* A15 Mo3Al, neutral H interstitial defect (H_i), 32-atom cell: WC density of states within about 0.4 eV of the Fermi level 0.455 states/eV per atom
* HfTi3Si8 (Amm2): r2SCAN+rVV10 density of states within about 0.4 eV of the Fermi level 0.261 states/eV per atom
* NiRu3Si8 (Pm-3m): DFT (PBEsol) (remark: doubtful) density of states within about 0.4 eV of the Fermi level 0.474 states/eV per atom
* SnSi3Ge4 (P3m1), Al substituting for Si (next to 3 Ge and 1 Si), 1 in 12: DFT-LDA density of states within about 0.4 eV of the Fermi level 0.091 states/eV per atom
* Al4P3Sb (R3m), Ge dopant on an Al site (Ge_Al) (site 4 of 4), 1 in 16: DFT (r2SCAN) density of states within about 0.4 eV of the Fermi level 0.086 states/eV per atom
* CsCl-type RuSi (Pm-3m): WC (remark: doubtful) density of states within about 0.4 eV of the Fermi level 0.158 states/eV per atom
* MoAl5 (P-1), neutral Al vacancy defect (Vac_Al) (next to 9 Al and 3 Mo), 36-atom cell: DFT (r2SCAN) density of states within about 0.4 eV of the Fermi level 0.194 states/eV per atom
* Sn4S2Te5Se (Pm): LAK density of states within about 0.4 eV of the Fermi level 0.352 states/eV per atom
* Ag3Cu3In2 (Pmm2): DFT (r2SCAN) density of states within about 0.4 eV of the Fermi level 0.258 states/eV per atom
* LaZn3Pb2 (P6/mmm): WC (remark: doubtful) density of states within about 0.4 eV of the Fermi level 0.542 states/eV per atom
* SnCuO2, Ga dopant on a Cu site (Ga_Cu) in a sheet, 11.1% Ga: DFT (PBE) density of states within about 0.4 eV of the Fermi level 0.230 states/eV per atom
* MoCr3B4 (Amm2), neutral Cr vacancy defect (Vac_Cr) (site 2 of 2), 24-atom cell: DFT (PBEsol) density of states within about 0.4 eV of the Fermi level 0.554 states/eV per atom
* CoNiSi2 (Pmc21): DFT-LDA density of states within about 0.4 eV of the Fermi level 0.349 states/eV per atom
* Si5C2Ge3 (Cm), P dopant on a C site (P_C) (site 1 of 2), 1 in 6: DFT-LDA density of states within about 0.4 eV of the Fermi level 0.155 states/eV per atom
* TaMoS2Se2 (P-6m2): DFT-LDA (remark: doubtful) density of states within about 0.4 eV of the Fermi level 0.393 states/eV per atom
* KCo2In9 (P6/mmm), neutral In vacancy (10-fold site), 24-atom cell: DFT (PBEsol) density of states within about 0.4 eV of the Fermi level 0.524 states/eV per atom
* PtPdSi2 (P21/m), neutral Pt-on-Pd antisite (Pt_Pd), 32-atom cell: DFT (PBE) density of states within about 0.4 eV of the Fermi level 0.272 states/eV per atom
* ZrTiSi4 (F222), Hf dopant on a Zr site (Hf_Zr), 25% Hf: DFT (PBEsol) density of states within about 0.4 eV of the Fermi level 0.348 states/eV per atom
* diamond-cubic Ge (Fd-3m): rSCAN density of states within about 0.4 eV of the Fermi level 0.017 states/eV per atom
* WMo3 (R-3m): DFT (PBEsol) density of states within about 0.4 eV of the Fermi level 0.604 states/eV per atom
* Co2NiRuSi8 (I4/mmm): DFT (PBE) density of states within about 0.4 eV of the Fermi level 0.364 states/eV per atom
* NiAs-type NiSb (11-20) surface, 3.9 Å film: DFT (PBE) density of states within about 0.4 eV of the Fermi level 0.568 states/eV per atom
* In2SbBi (P4mm): PBEsol+D3 (remark: doubtful) density of states within about 0.4 eV of the Fermi level 0.277 states/eV per atom
* Li2PdAl (F-43m): DFT (PBE) density of states within about 0.4 eV of the Fermi level 0.383 states/eV per atom
* CrCo2Si (Fm-3m): DFT (r2SCAN) density of states within about 0.4 eV of the Fermi level 0.462 states/eV per atom, spin polarisation near the Fermi level 96.92 %, largest spin moment on one atom 2.189 μB
* In2AsBi, Se dopant on an As site (Se_As) in a sheet, 25% Se: DFT (PBEsol) density of states within about 0.4 eV of the Fermi level 0.243 states/eV per atom
* YbSi (Cmcm), neutral O interstitial defect (O_i), 32-atom cell: DFT (r2SCAN) density of states within about 0.4 eV of the Fermi level 0.255 states/eV per atom
* NbW2Mo3S6Se6 (P-62m): GFN1-xTB (tight binding) density of states within about 0.4 eV of the Fermi level 0.294 states/eV per atom, shear modulus (Hill average) 24.06 GPa, Young's modulus (Hill average) 61.99 GPa, highest zone-centre vibration of the computed cell 397.3 cm⁻¹, energy of mixing from WMoS2Se2 and NbMoS2Se2 in the P-6m2 structure 0.607 meV/atom
* ScHfCN (R3m): DFT (PBE) (remark: doubtful: the average over energy may be far from the value at the Fermi level itself, and can even change the other way) density of states within about 0.4 eV of the Fermi level 0.114 states/eV per atom
* Ti3WC2 (Ima2), neutral C vacancy defect (Vac_C) (next to 4 Ti and 2 W), 24-atom cell: DFT (PBE) density of states within about 0.4 eV of the Fermi level 0.697 states/eV per atom
* Hf2TaNbTi4O16 (Imm2): DFT (PBE) (remark: doubtful) density of states within about 0.4 eV of the Fermi level 0.308 states/eV per atom, spin polarisation near the Fermi level 54.86 %
* rhodplumsite (Rh3Pb2S2), N dopant on a S site (N_S), 1 in 8: DFT (PBEsol) density of states within about 0.4 eV of the Fermi level 0.469 states/eV per atom